Calculated properties

According to r²SCAN+rVV10, vacancy-compensated Cr-doped Pca2₁ ZrO₂, Cr on 12.5% of cation sites and vacancies on 3.12% of O sites (stress-free, one quasi-random Zr28Cr4O62 cell, lowest unconstrained path found for polarization reversal in 32 formula units) (remark: not checked against measurements; the saddle is unconfirmed) has an activation barrier for ferroelectric switching of 43.9 meV per formula unit.
According to r²SCAN+rVV10//rev-vdW-DF2, the reaction Ir(EtCp)(chd)(g) + 69/4 O2(g) → Ir(s) + 13 CO2(g) + 17/2 H2O(g) (chd: 1,3-cyclohexadiene) (remark: this method missed its lab check, putting depositions too far uphill) has a ΔE_rxn (electronic) of -71.38 eV, a Gibbs free energy of reaction at 200 °C and 1 bar partial pressure of each gas of -72.95 eV, a Gibbs free energy of reaction at 300 °C and 1 bar partial pressure of each gas of -73.36 eV and a Gibbs free energy of reaction at 400 °C and 1 bar partial pressure of each gas of -73.79 eV.
According to r²SCAN+rVV10, the reaction Mo(PhEt)(PhEt·H)* + H2 → MoH(PhEt)(PhEt·H)* + H* (with that H on an atom that held the fragment) on amorphous SiO2 with 4.1 OH per nm², carrying the product of O-H* + Mo(PhEt)2 → O-Mo(PhEt)(PhEt·H)* (1.45 nm² cell) (remark: not checked against measurements; a lower path may exist; a structure isn't fully relaxed; one patch of a glass that a learned potential made; the precursor's own reaction is doubtful; the saddle covers only part of the step; the slab has a lower form) has an activation energy from the adsorbed state of 1.07 eV and a transition-state energy referenced to the reactants at infinite separation of 1.00 eV.
At the LAK level, Al₃Zr₄ [No. 191] (r2SCAN structure) shows a resistivity–mean free path product for transport along a, constant-λ approximation of 24.2 ×10⁻¹⁶ Ω m², a product of bulk resistivity and electron mean free path for current along c, with constant mean free path of 12.6 ×10⁻¹⁶ Ω m² and a resistivity scaling figure of merit ρλ (constant-λ approximation, from orientation-averaged σ) of 18.5 ×10⁻¹⁶ Ω m².